DFT results

LDA gives tetragonal intermetallic MnAu$_2$ in I4/mmm, no. 139 (remark: doubtful: it includes the strain energy of another functional's geometry) a formation energy per atom of 0.1 eV atom⁻¹.

PET-OMat-S (machine-learned potential) gives rhombohedral In$_2$GeGa$_2$Te$_5$ in R3m, no. 160 a wavenumber of the lowest-lying optical phonon at the Brillouin zone centre (negative if imaginary) of 28.95 cm^-1.

PBE gives CoGe in Pm-3m a C$_{12}$ of 122.5 GPa, a C$_{44}$ of 29.22 GPa, a largest on-site spin moment of 0.827 μ_B, a Poisson's ratio (Hill) of 0.393, a v$_L$ (polycrystal) of 4.818 km/s and a transverse sound velocity v$_t$ of the polycrystalline aggregate of 2.024 km/s.

PET-OMat-S (machine-learned potential) gives CdZn3S4 in Pm (-1.6% biaxial strain in the (100) plane) a strain energy of 4.334 meV/atom and a ⟨σ$_∥$⟩ (tension positive) of -2.054 GPa.